Computed values

formula	space group	system	experimental value	theory	remark	result
cubic ZnRhIrSi	F-43m	-	-	PET-MAD-S 1.6 (machine-learned potential)	-	bulk modulus 227 GPa
cubic RuMoTi2	Fm-3m	-	-	mBEEF	-	density of states within about 0.2 eV of the Fermi level 0.950 states/eV per atom; mean Fermi velocity 4.807 10⁵ m/s
trigonal Al2In4P3Sb3	P3m1	[11-20] axis strained uniaxially by +0.8%	-	mBEEF	-	volume 29 Å³/atom
monoclinic As2SSe2	C2/m	-	As2SSe2 (amorphous): optical gap = 1.62 eV (298 K, glass; edge at 15% transmission, 0.178 cm thick (absorption about 8 cm-1), optical transmission)	HSE06+D3(BJ)	-	calculated band gap 1.1 eV
orthorhombic In3Cd2NaBa6	Immm	(010) in-plane biaxial strain of +2%	-	WC	-	density of states within about 0.4 eV of the Fermi level 0.851 states/eV per atom
trigonal ZrTa5C3	P3m1	-	-	HSE06 hybrid DFT	-	calculated band gap 0.0 eV
tetragonal Ni2BaP2	I4/mmm	(001)-plane biaxial strain: +3.6%, cell clamped out of plane	-	CHGNet 0.3.0 (machine-learned potential)	-	lowest optical phonon at the zone centre (negative if imaginary) 23.08 cm⁻¹
rhombohedral Pt3Sc2Mg2	R-3m	-	-	rSCAN	-	density of states within about 0.2 eV of the Fermi level 0.522 states/eV per atom
NaZnP	P63/mmc	-	-	RPA@r2SCAN	-	energy of formation -0.6 eV/atom
tetragonal WSi	P4/nmm	+2% uniaxial deformation along [100], cell otherwise fixed	-	r2SCAN+SOC	-	calculated band gap 0.0 eV
paraelectric Al2BaO4	-	[1-100] axis strained uniaxially by -1.5%	-	B3LYP+SOC	without LO-TO splitting	top optical phonon 953 cm-1
hexagonal ScRbTe2	P6_3/mmc	(0001)-plane biaxial strain: +1.6%, cell clamped out of plane	-	HSE06 hybrid DFT	-	calculated band gap 1.8 eV
monoclinic RhIr5Si4	C2/m	(001) in-plane biaxial strain of +2.4%	-	PET-OMat-S (machine-learned potential)	-	volume 15 Å³/atom
tetragonal Ga2AuTi	P4/mmm	-	-	PBEsol+DMFT	-	largest lasting moment of a d shell in the paramagnet 0.176 μB; largest instantaneous moment of a d shell 1.656 μB; mass enhancement of the quasiparticles 1.158
rhombohedral BiTaNa2O6	R3	(10-10) in-plane biaxial strain of -0.8%	-	r2SCAN meta-GGA	-	lattice constant c 13.71 Å; density 7.205 g/cm³; mean distance to the nearest neighbour 2.050 Å; shortest distance from Na to its first shell of neighbours 2.303 Å; longest distance from Na to its first shell of neighbours 2.322 Å; strain normal to the (10-10) plane 0.598 %
trigonal Sc2YLi3S3Te3	P31m	(10-10)-plane biaxial strain: +1.6%, cell clamped out of plane	-	DFT (PBEsol)	-	lowest optical phonon at the zone centre (negative if imaginary) 61.40 cm⁻¹
tetragonal ThHfCl8	I-4m2	(110) in-plane biaxial strain of +1.5%	-	DFT (PBEsol)	-	calculated band gap 3.3 eV
tetragonal Al6PAs5	P-4m2	at p = 4 GPa	-	r2SCAN meta-GGA	-	lattice constant a 3.929 Å; lattice constant c 16.66 Å; density 3.663 g/cm³; mean distance to the nearest neighbour 2.401 Å; shortest distance from As to its first shell of neighbours 2.414 Å; longest distance from As to its first shell of neighbours 2.416 Å
tetragonal Sn2ZnHgSb4	I-4	-	-	GAM	-	energy of formation 0.0 eV/atom
TaNbCo4Al6	I4/mmm	-0.5% biaxial strain in the (100) plane	-	optB88-vdW	-	density of states within about 0.4 eV of the Fermi level 0.517 states/eV per atom
hexagonal CuLuO2	P6_3/mmc	-	-	TPSSh	-	calculated band gap 3.3 eV
Ag3InAl6	P-3m1	-	-	LAK	doubtful	density of states within about 0.2 eV of the Fermi level 0.301 states/eV per atom
monoclinic Ni2Pt3	C2/m	-	-	HSE06 hybrid DFT	-	net moment 0.7 μB/atom
hexagonal Ca3SeC3	P-6m2	[0001] axis strained uniaxially by -1.5%	-	SG4	-	lowest optical phonon at the zone centre (negative if imaginary) 79.60 cm⁻¹
orthorhombic GaInSc2N4	Amm2	-	-	HSE06 hybrid DFT	-	calculated band gap 2.6 eV
tetragonal Nb3Te2	I4/mmm	-	-	r2SCAN+D3(BJ)	-	density of states within about 0.2 eV of the Fermi level 0.468 states/eV per atom
rhombohedral GaTi2C	R3m	-	-	r2SCAN meta-GGA	-	energy of formation -0.9 eV/atom
monoclinic Ge3HfO8	P2/m	-	-	DFT (PBEsol)	-	volume 10 Å³/atom
tetragonal SnRh2Y	I4/mmm	-	-	r2SCAN meta-GGA	without LO-TO splitting	top optical phonon 211 cm-1
TiVMo6	P4/mmm	-	-	r2SCAN meta-GGA	-	density of states within about 0.2 eV of the Fermi level 0.560 states/eV per atom
BaCa2SeO6	R-3	-	-	MACE-MPA-0+D3(BJ) (machine-learned potential)	-	volume 14 Å³/atom
cubic ordered In0.25Al0.75Sb	P-43m	at p = 3 GPa	-	evGW0@r2SCAN	-	calculated smallest direct gap 1.532 eV